DFT results

crystal; symmetry; system; theory; result
TiPd7; I4/mmm; +1.2% biaxial strain in the (100) plane; PET-OMAD-S (machine-learned potential); "E(ε) − E(0) 2.420 meV atom⁻¹; average in-plane normal stress (+ tensile, − compressive) 2.187 GPa"
alpha-quartz GeO₂; P3₁21, No. 152; uniaxial [1-100] strain of -1.6%; DFT (r2SCAN); "E(ε) − E(0) 0.569 meV atom⁻¹; longitudinal stress in uniaxial tension (+) or compression (−) -0.841 GPa"
GeSiO₄; Cmmm, No. 65; shear strain of +4.5% between the [001] and [100] directions; rigid-ion Morse (force field); "E(ε) − E(0) 12.05 meV atom⁻¹; shear stress 9.688 GPa"
L12 TiPd₃; Pm-3m, No. 221; uniaxial [111] strain of +1.5%; DFT (r2SCAN); "E(ε) − E(0) 2.948 meV atom⁻¹; longitudinal stress in uniaxial tension (+) or compression (−) 4.248 GPa"